V_O with NH added, near the amorphous SiO₂/amorphous InGaZnO₄ interface, 3.3 Å into the amorphous InGaZnO4 from interface 1 by HSE06 (remark: one site in one model; this method missed its lab check) → one third of the trace of the 14N hyperfine tensor A, atom with the most spin, charge state +1 30.9 MHz